Within r²SCAN, WSe2 (space group Pa-3) (remark: doubtful: it includes the strain energy of another functional's geometry) is found to have an energy relative to the trigonal prismatic (2H) structure of 688.9 meV/atom.

Within PET-OMat-S (machine-learned potential), trigonal ReTe2 (space group P-3m1) (remark: doubtful: it includes the strain energy of another functional's geometry) is found to have an energy relative to the trigonal prismatic (2H) structure of 106.3 meV/atom.

Within r²SCAN, 3R-WS2 (space group R3m) (remark: doubtful: it includes the strain energy of another functional's geometry) is found to have an energy relative to the trigonal prismatic (2H) structure of 2.01 meV/atom.

1T-TaS2 was studied in PET-OMAD-S (machine-learned potential) (remark: doubtful: it includes the strain energy of another functional's geometry), where its energy relative to the trigonal prismatic (2H) structure equals 19.52 meV/atom.